Calculated properties

Ti6AuIn (space group Pm-3) / r2SCAN / density of states at the Fermi level 0.93 per eV per atom
Ca2Rh3Al9 (space group Cmcm, orthorhombic) / r2SCAN / density of states at the Fermi level 0.35 per eV per atom
GdCoB4 (space group Pbam, orthorhombic) / r2SCAN / density of states at the Fermi level 0.054 per eV per atom
Nb12RhPt3 (space group Pmmm, orthorhombic) / r2SCAN / density of states at the Fermi level 1.10 per eV per atom
Sc2HfNb3N6 (space group C2/m, monoclinic) / r2SCAN / density of states at the Fermi level 0.30 per eV per atom
AgZn8Ga5 (space group I-4, tetragonal) / r2SCAN / density of states at the Fermi level 0.27 per eV per atom
Sr3Pd3Si2 (space group Pnma, orthorhombic) / r2SCAN / density of states at the Fermi level 0.39 per eV per atom
CaRu2As2 (space group I4/mmm, tetragonal) / r2SCAN / density of states at the Fermi level 0.27 per eV per atom